Computed values

## aluminum nitride, C-on-N substitution (C_{N}), charge -1, no free-carrier scattering, 1e20 defects/cm³, averaged over directions
PBEsol (partly with r2SCAN force constants) + T-matrix and Boltzmann transport results
remark: the same calculation in r2SCAN missed its lab check on dopants that give free carriers; the change in the bonds probably reaches beyond the atoms calculated
lattice thermal conductivity at 300 K with defect scattering from the mass difference only: 312 W/(m K)

## 2H-WS2 (P63/mmc), I on S's site
DD-RSH-CAM results
remark: this method missed its lab check
E(+/0) - E_VBM: 1.17 eV
E_CBM - E(+/0): 0.45 eV

## an isolated pair of neutral B and Na atoms, lowest electronic state found, head-on collision, by centre-of-mass energy
scalar-relativistic LDA results
remark: not checked against measurements
internuclear separation at closest approach for E = 1 eV: 1.663 angstrom
internuclear separation at closest approach for E = 3 eV: 1.461 angstrom
internuclear separation at closest approach for E = 10 eV: 1.131 angstrom
internuclear separation at closest approach for E = 30 eV: 0.840 angstrom
internuclear separation at closest approach for E = 100 eV: 0.599 angstrom
internuclear separation at closest approach for E = 300 eV: 0.4145 angstrom

## As on N's site in free-standing monolayer h-BN
rev-vdW-DF2 results
most stable charge state for E_F at midgap: 0.00 e

## bare monoclinic HfO2(001)
r2SCAN+rVV10 results
remark: the surface is metastable, as it has a lower form; a thin slab's edges, which may be those of its other face
VBM vs. vacuum: -7.39 eV
conduction band minimum relative to the vacuum level: -3.16 eV

## amorphous TiO2 with 4.1 OH/nm², reaction O-H* + Ru(PhEt)(Et-chd) → O-Ru(PhEt)(Et-chd·H)* (Ru(PhEt)(Et-chd) = (1-ethyl-1,4-cyclohexadiene)(ethylbenzene)ruthenium), 1.46 nm² cell
r2SCAN+rVV10 results
remark: this method missed its lab check on barriers; a higher saddle may lie on the way; a lower path may exist; crowded by its periodic images; one patch of a glass that a learned potential made; the saddle covers only part of the step
E_a from the adsorbed state: 0.77 eV

## gas-phase addition reaction of MoOCl4 with HI giving Mo(OH)Cl4I
transition-state theory with Eckart tunneling on PBE0-D3(BJ)//ωB97X-D3(BJ) results
remark: not checked against measurements; may be far slower at low pressure
log₁₀[k_∞(100 °C)/(cm³ molec⁻¹ s⁻¹)]: -26.4
log₁₀[k_∞(200 °C)/(cm³ molec⁻¹ s⁻¹)]: -23.8
log₁₀[k_∞(300 °C)/(cm³ molec⁻¹ s⁻¹)]: -22.0
log₁₀[k_∞(400 °C)/(cm³ molec⁻¹ s⁻¹)]: -20.7

## BuPO3H2 adsorbed on amorphous Al2O3 with 7.2 OH per nm², coverage 0.45 per nm², intact
RPBE-D3//r2SCAN+rVV10 results
remark: not checked against measurements; one small patch, and a learned potential made the glass; the surface is metastable, as it has a lower form
binding energy to the surface (negative if bound): -2.27 eV

## Si(100)-(2×1):F with one F on each dimer atom, etch step (*Ge)2SiF2 → the surface without it + SiF2(g) (SiF2 leaving; once the site has reacted with 1 F2; Ge in place of two of the site's Si neighbours), 1.18 nm² cell
r2SCAN+rVV10 results
remark: this method missed its lab check on desorption
E_rxn to the isolated products: 2.97 eV
desorption energy of the volatile product: 0.54 eV

## dissociation of adsorbed AlH2Cl into AlHCl* and H* on Al-terminated Al3Ti(110)
RPBE//rev-vdW-DF2 results
activation energy (E_a) relative to the adsorbed reactant state: 0.40 eV
transition-state energy referenced to the vapor-phase reactant: -1.03 eV

## extra O atom at an interstitial site in a stack of amorphous Al2O3 between TaN(001) electrodes, 1.9 Å from the electrode's outer plane at interface 1, 8.0×10¹³ per cm²
HSE06 results
remark: one site in one model
Bader electrons gained by the electrode from the defect: -1.21
charge state of the O atom by Bader charge partitioning: -1.57 e

## indium nitride, Sn-on-In substitution (Sn_{In}), charge +1, no free-carrier scattering, 1e20 defects/cm³, averaged over directions
r2SCAN + T-matrix and Boltzmann transport results
remark: this method missed its lab check on dopants that give free carriers; the defect's scattering is probably a little low
lattice thermal conductivity κ_L at 200 K: 155 W/(m K)
lattice thermal conductivity κ_L at 400 K: 70.2 W/(m K)
lattice thermal conductivity κ_L at 600 K: 44.0 W/(m K)

## a free-standing (101) film of 8 cation layers cut from polar orthorhombic (Pca21) Hf0.5Zr0.5O2, polar axis c, Hf and Zr in alternate planes, with 3 H2O taken up on each face per 37 Å² cell
one-shot HSE06 on r2SCAN+rVV10 orbitals and geometries results
remark: not checked against measurements; it may have no barrier to the lower form; sensitive to the arrangement of H; only metastable; the k-mesh can miss a band edge
electron affinity from the bulk CBM at the positive polar surface: -0.36 eV
electron affinity from the bulk CBM at the negative polar surface: 2.49 eV

## reaction MoCp(CO)(NO)* → MoCp(CO)* + NO* on Mo(110)
harmonic transition-state theory on optB88-vdW//rev-vdW-DF2 results
remark: the same calculation in rev-vdW-DF2 missed its lab check on barriers; an earlier saddle may be higher
log10 of the rate constant of the forward reaction in s⁻¹ at 200 °C: 3.7
log10 of the rate constant of the forward reaction in s⁻¹ at 300 °C: 5.3
log10 of the rate constant of the forward reaction in s⁻¹ at 400 °C: 6.5

## clean (0001) facet of Ru, reaction [C2H3O2]* + Ru(EtCp)(dmpd) → dmpd* + [C2H3O2]Ru(EtCp)* (Ru(EtCp)(dmpd) = (2,4-dimethylpentadienyl)(ethylcyclopentadienyl)ruthenium) at a full inhibitor layer of acetic acid (bound by AcOH → C2H3O2* + ½ H2; 7.6 per nm²), 1.57 nm² cell, gas at 10 Pa
transition-state theory on rev-vdW-DF2//r2SCAN+rVV10 results
remark: not checked against measurements; a surface atom is drawn up, over an unknown barrier; from a constrained structure, not a true saddle; its electronic state is in doubt; with estimated vibrations
log k (base 10, k in s⁻¹) for the surface reaction from the adsorbed state at 250 °C: -66.6

## uncovered (111) face of iridium, surface Ir atom (bonded to 9 Ir, and to Al of the adsorbate; level with the adsorbate-free surface's top heavy atom) beside intact adsorbed AlCl3, coverage 0.98 per nm²
r2SCAN+rVV10 results
shortest Ir–Ir bond length: 2.68 angstrom
longest Ir–Ir bond length: 2.78 angstrom
substrate–adsorbate bond distance d(Ir–Al): 2.43 angstrom

## C adatom on the Si-terminated NbSi2(10-12) surface, 1.0 C atoms/nm², most stable site
rev-vdW-DF2 results
lowest of the three vibrational frequencies of C (host atoms fixed): 323 cm-1
wavenumber ν̃ of the second highest of three localised carbon vibrations in a static lattice: 553 cm-1
C vibrational frequency (highest of three modes, frozen lattice): 593 cm-1

## tetragonal molybdenum disilicide (I4/mmm), C11b structure, in tension along [101], other stresses relaxed
PBEsol results
remark: the same calculation in r2SCAN missed its lab check; in r2SCAN an instability sets in before the peak
theoretical tensile strength, taken at the first true-stress peak: 36.4 GPa

## H-loss channel forming GeF2Cl⁻ in DEA to gaseous GeHF2Cl
CCSD(T)//ωB97X-D3(BJ) results
remark: not checked against measurements
0 K thermochemical limit for the reaction: -0.21 eV

## gas-phase reaction MoF5 + NH3 → MoF4(NH2) + HF
PBE0-D3(BJ) results
magnitude of the imaginary frequency at the transition state: 141 cm-1
TS N-H bond distance (cleaving bond): 1.513 angstrom
TS Mo-F bond distance (cleaving bond): 2.338 angstrom
transition-state F-H bond length (bond being formed): 1.006 angstrom
transition-state Mo-N bond length (bond being formed): 1.992 angstrom

## elementary step H2O* → OH* + H* at the Co/Si-terminated (100) surface of CoSi
RPBE//rev-vdW-DF2 results
remark: not checked against measurements
energy change of the surface reaction, each species adsorbed on its own: -0.35 eV

## cubic zirconium nitride (Fm-3m), randomly distributed Cl_N substitutional defects, 2.9 per 100 lattice sites, or 6% of the N sites, atoms at rest, averaged over directions
LDA + Kubo-Greenwood on PBEsol geometries results
remark: not checked against measurements
residual resistivity ρ_0: 16.7 uOhm cm
residual resistivity per unit defect concentration: 5.8 μΩ cm per % of sites

## Cl/NiSi2(111) (fluorite, Si-terminated, 4.0 Cl atoms/nm², random deposition + anneal), mean of 2 samples, cut with its top layer 0.78 Å above the next (Ni) layer, 151 Å² surface cell
r2SCAN + Boltzmann transport results
remark: this method missed its lab check on pure metals; the samples are probably one ordered structure
diffusivity of surface scattering, 1 - p (0 if perfectly specular): 0.589
resistivity increase due to surface scattering times film thickness, per surface, for thick films: 17.87 μΩ cm nm

## bixbyite indium oxide, Cu-on-In substitution (Cu_{In}), on the In site with 6 O neighbours at a mean 2.19 Å, net spin 2 μB at charge 0 and 1 μB at charge -1, in a metastable form at charge 0
r2SCAN results
remark: the host also self-traps holes; such values missed their lab check
full width at half maximum of the emission band at 0 K for hole capture at charge -1: 0.39 eV

## rhombohedral yttrium oxyfluoride, interstitial C atom (C_{i}), in the growth that favours it most, with chemical potentials relative to the elements of 0 eV for C
r2SCAN with HSE06 band edges results
remark: a lower state may be missing; an unsure finite-size correction; not checked against measurements
defect formation energy of the +4 charge state for E_F at the valence band edge: -5.75 eV
defect formation energy of the +3 charge state for E_F at the valence band edge: -3.05 eV

## BMe3 adsorbed on TiN(111), with a full layer of NH in the places of the next N, coverage 1.08 per nm², intact
rev-vdW-DF2 results
remark: not checked against measurements; an idealized termination
binding energy to the surface (negative if bound): -0.38 eV

## an isolated pair of neutral Si and Ar atoms, lowest electronic state found, spin-unrestricted
scalar-relativistic r2SCAN results
expectation value of the S² operator with the atoms 0.15 Å apart: 0.00
expectation value of the S² operator with the atoms 0.2 Å apart: 0.00
expectation value of the S² operator with the atoms 0.25 Å apart: 0.00
expectation value of the S² operator with the atoms 0.3 Å apart: 0.00
expectation value of the S² operator with the atoms 0.35 Å apart: 0.00
expectation value of the S² operator with the atoms 0.4 Å apart: 2.00

## gas-phase reaction Ge2H6 → GeH2(GeH3) + H
PBE0-D3(BJ) results
Ge-H bond length to the leaving ligand in the reactant: 1.528 angstrom
total WMBO to the leaving ligand: 0.97
relaxed force constant of the dissociating bond: 267 N/m
net charge on the dissociating ligand in the undissociated reactant from Bader analysis: -0.34 e
electronic bond dissociation energy without fragment relaxation: 350 kJ/mol

## InGaZnO4 in the amorphous state, O atom (bonded to 2 Ga and 2 Zn; 3.11 Å from the defect) at an O vacancy holding two H (charge +2; as one H on metal and a hydroxyl; the missing O was bonded to 2 In, 1 Ga and 1 Zn; nearest metals Ga at 2.0 Å, In at 2.2 Å, Zn at 2.5 Å, In at 2.5 Å and Zn at 3.2 Å)
r2SCAN results
remark: not checked against measurements; a learned potential made the glass; without the cell's charged background, about 0.2 eV higher per unit of positive charge; with the core hole its sign may differ
O 1s XPS binding energy shift (initial-state approximation) referenced to the mean of all O sites in the defect-free film: 0.50 eV
O 1s BE shift (initial state only, same atom, defective minus pristine): 0.06 eV

## bilayer of GaSe-type Ga2SSe (Se-Ga-Ga-S from the bottom) on H-MoTe2 in AbA BaaB stacking, sites lettered from the bottom, anions in capitals, strained to a common lattice
r2SCAN+rVV10 results
remark: not checked against measurements
VBM at K relative to the vacuum level above: -5.336 eV
fraction of the VBM state localized on layer 1 from the bottom: 100 %
fraction of the VBM state localized on layer 2 from the bottom: 0.00 %
E_C(K) − E_vac,top: -4.290 eV
fraction of the CBM probability density in layer 1 from the bottom: 100 %
fraction of the CBM probability density in layer 2 from the bottom: 0.00 %

## neutral Sc atom interacting with a neutral Kr atom in vacuum, lowest electronic state found, relative to the separate atoms
scalar-relativistic Hartree-Fock results
remark: not checked against measurements
pair interaction energy at an interatomic distance of 0.6 Å: 769.7 eV
pair interaction energy at an interatomic distance of 0.7 Å: 483.6 eV
pair interaction energy at an interatomic distance of 0.8 Å: 317.6 eV
pair interaction energy at an interatomic distance of 0.9 Å: 210.1 eV
pair interaction energy at an interatomic distance of 1 Å: 139.4 eV
pair interaction energy at an interatomic distance of 1.1 Å: 96.36 eV

## gaseous Cu(hfac), name: (hexafluoroacetylacetonato)copper
binary-encounter-Bethe (BEB) theory on Hartree-Fock orbitals with an ωB97M-V threshold results
remark: not checked against measurements; its ionization threshold is unsure; Hartree-Fock's electronic state may differ from DFT's
total cross section for ionization by electron impact at 10 eV: 0.0874 Å²
total cross section for ionization by electron impact at 12 eV: 0.369 Å²
total cross section for ionization by electron impact at 15 eV: 0.929 Å²
total cross section for ionization by electron impact at 20 eV: 2.62 Å²
total cross section for ionization by electron impact at 30 eV: 7.56 Å²
total cross section for ionization by electron impact at 50 eV: 13.6 Å²